First-principles data

Sc5C3N (P63mc) / r²SCAN / enthalpy of formation: -0.85 eV per atom
orthorhombic Cd2Zn3S2Se3 (Imm2), -2.25% uniaxial strain along [010] / r²SCAN / lattice parameter a: 4.029 angstrom / lattice parameter b: 3.958 angstrom / c lattice constant: 29.41 angstrom / crystal density: 5.114 g/cm³ / mean NN distance: 2.456 angstrom / min. S–1NN distance: 2.360 angstrom
orthorhombic Pb2HgSnS4 (Pmm2) / HSE12 / calculated Eg: 0.00 eV
AgCu2I4 (P-42m), +2.4% biaxial strain in the (001) plane, other dimensions held / HSE / calculated Eg: 0.00 eV